Computed values

| formula | case | method | remark | result |
|---|---|---|---|---|
| bare Cu(111) surface | reaction Ru(PhEt)(Et-chd) → Ru(PhEt)* + Et-chd* (Ru(PhEt)(Et-chd) = (1-ethyl-1,4-cyclohexadiene)(ethylbenzene)ruthenium) at a full inhibitor layer of acetylacetone (enol) (bound by Hacac → C5H7O2* + ½ H2; 2.7 per nm²), less one molecule per cell,, 1.48 nm² surface unit cell, gas-phase pressure of 10 Pa | transition-state theory on optB88-vdW//r2SCAN+rVV10 | not checked against measurements; from a constrained structure, not a true saddle; the inhibitors move aside, over an unknown barrier; the top may be a constrained point on the way into the layer; with estimated vibrations | log10[k(250 °C)/s⁻¹] for the adsorbed precursor state reacting 3.6 |
| OH- and NH-terminated β-Si3N4(0001) (6.0 OH/nm², 6.0 NH/nm²) | reaction O-H* + Ru(C6H6)(chd) → O-Ru(chd)(C6H6·H)* (Ru(C6H6)(chd) = (benzene)(1,3-cyclohexadiene)ruthenium), 1.50 nm² surface unit cell, gas-phase pressure of 10 Pa | transition-state theory on HSE06-D3(BJ)//r2SCAN+rVV10 | r2SCAN+rVV10 missed its lab check on sticking probabilities; a lower path may exist; the slab has a lower form; with estimated vibrations | log10[k(250 °C)/s⁻¹] for the adsorbed precursor state reacting -3.7 |
| bare TiN(100) | reaction [C5HF6O2]* + Mo(CO)6 → [C5HF6O2]Mo(CO)5* + CO at a full inhibitor layer of hexafluoroacetylacetone (enol) (bound by Hhfac → C5HO2F6* + ½ H2; 2.8 per nm²), less one molecule per cell,, 1.78 nm² cell, gas at 10 Pa | transition-state theory on rev-vdW-DF2//r2SCAN+rVV10 | not checked against measurements; from a constrained structure, not a true saddle; its electronic state is in doubt; with estimated vibrations | log10[k(250 °C)/s⁻¹] for the adsorbed precursor state reacting -15.8 |
| a-HfO2 with a surface OH coverage of 6.7 per nm² | reaction [C7H7N]H* + Hf(NMe2)4 → [C7H7N]Hf(NMe2)3* + HNMe2 (Hf(NMe2)4 = tetrakis(dimethylamido)hafnium) at a full inhibitor layer of p-toluidine (bound by toluidine + OH* → C7H8N* + H2O; 4.2 per nm²), 1.19 nm² surface unit cell, gas-phase pressure of 10 Pa | transition-state theory on HSE06-D3(BJ)//r2SCAN+rVV10 | not checked against measurements; from a constrained structure, not a true saddle; one patch of a glass that a learned potential made; with estimated vibrations | log10[k(250 °C)/s⁻¹] for the adsorbed precursor state reacting -39.5 |
| bare W(110) surface | reaction Mo(C6H6)2 → Mo(C6H6)* + C6H6* at a full inhibitor layer of butanethiol (bound by BuSH → C4H9S* + ½ H2; 6.1 per nm²), 1.48 nm² surface unit cell, gas-phase pressure of 10 Pa | transition-state theory on optB88-vdW//r2SCAN+rVV10 | not checked against measurements; from a constrained structure, not a true saddle; the inhibitors move aside, over an unknown barrier; with estimated vibrations | log10[k(250 °C)/s⁻¹] for the adsorbed precursor state reacting -77.6 |
| bare Mo(110) surface | reaction [C3H4F3S]* + MoO2Cl2 → Cl* + [C3H4F3S]MoO2Cl at a full inhibitor layer of CF3C2H4SH (bound by CF3C2H4SH → C3H4SF3* + ½ H2; 5.9 per nm²), 1.54 nm² surface unit cell, gas-phase pressure of 10 Pa | transition-state theory on optB88-vdW//r2SCAN+rVV10 | not checked against measurements; from a constrained structure, not a true saddle; its electronic state is in doubt; the top may be a constrained point on the way into the layer; with estimated vibrations | log10[k(400 °C)/s⁻¹] for the adsorbed precursor state reacting -15.6 |
| a-SiO2 with a surface OH coverage of 4.1 per nm² | reaction O-[C3H9Si]* + Mo(MeCp)(CO)2(NO) → O-Mo(CO)2(NO)* + [C3H9Si]MeCp (Mo(MeCp)(CO)2(NO) = dicarbonyl(methylcyclopentadienyl)(nitrosyl)molybdenum) at a full inhibitor layer of (dimethylamino)trimethylsilane (bound by SiMe3(NMe2) + H* → SiC3H9* + C2H7N; 2.8 per nm²), less one molecule per cell,, 1.45 nm² surface unit cell, gas-phase pressure of 10 Pa | transition-state theory on rev-vdW-DF2//r2SCAN+rVV10 | not checked against measurements; a higher saddle may lie on the way; an unconfirmed saddle; one patch of a glass that a learned potential made; the slab has a lower form; with estimated vibrations | log10[k(250 °C)/s⁻¹] for the adsorbed precursor state reacting -23.2 |
| bare Rh(111) surface | reaction Hf(NMe2)4 → C8H23HfN4* + H* (by C-H scission; Hf(NMe2)4 = tetrakis(dimethylamido)hafnium) at a full inhibitor layer of aniline (bound by aniline → C6H6N* + ½ H2; 3.0 per nm²), 0.99 nm² surface unit cell, gas-phase pressure of 10 Pa | transition-state theory on optB88-vdW//r2SCAN+rVV10 | not checked against measurements; its electronic state is in doubt; r2SCAN+rVV10's magnetism here may be an artefact; with estimated vibrations | log10[k(250 °C)/s⁻¹] for the adsorbed precursor state reacting -1.0 |